LaSeF (P63/mmc, #194), temperature: 300, carriers: holes, doping: 19 / r²SCAN / AMSET-calculated p-type mobility at 300 K along the axis with the second-highest mobility: 11 cm2/V·s / Fröhlich scattering fraction for holes in the impurity-free crystal at 300 K: 98 % / hole POP scattering rate at 300 K (undoped crystal): 162.9 per ps / AMSET-calculated mobility at 300 K for a hole concentration of 10¹⁹ cm⁻³: 24 cm2/V·s / σ (p = 10¹⁹ cm⁻³, 300 K, AMSET): 38 S/cm / peak p-type ZT at 300 K with an assumed lattice thermal conductivity: 0.26
CuBSeS (I212121, #24), temperature: 300, bands: hse06, carriers: holes, doping: 19 / AMSET (r2SCAN's bands fitted to HSE06's, with spin-orbit coupling) / AMSET-calculated p-type mobility at 300 K along the axis with the second-highest mobility: 290 cm2/V·s / Fröhlich scattering fraction for holes in the impurity-free crystal at 300 K: 92 % / hole POP scattering rate at 300 K (undoped crystal): 8.5 per ps / Seebeck coefficient calculated with AMSET at 300 K and a hole concentration of 10¹⁹ cm⁻³: 266 μV/K